Calculated properties

With DFT-PBEsol, we obtain for Hg1 Mn1 S1 Se1 in Cm (+4.5% biaxial strain parallel to (001), zero out-of-plane strain) a maximum spin magnetic moment on a single atom of 4.182 μ_B, a ΔE vs. the undeformed cell of 32.18 meV per atom and an avg. in-plane stress (+ = tension) of 4.428 GPa.
Calculations on Al1 As1 B1 N1 in Pmm2 (with the lattice vectors of AlBNP) with DFT-PBEsol yield a N(E) within ~0.2 eV of E_F of 0.176 states/eV per atom and a mean carrier speed at the Fermi energy of 8.723 10⁵ m/s.
With DFT-PBE, we obtain for ordered AlAs0.5Sb0.5 in R3m (+1.6% isotropic strain within the (0001) plane) a lattice strain Δd/d_0 of the (0001) planes of -0.776 %.
Calculations on Li1 Mo2 Na1 O4 in C2/m (-0.8% isotropic strain within the (100) plane) with DFT-PBEsol yield a distance from oxygen to the furthest atom in its first coordination sphere of 2.387 Å and a lattice strain Δd/d_0 of the (100) planes of 0.488 %.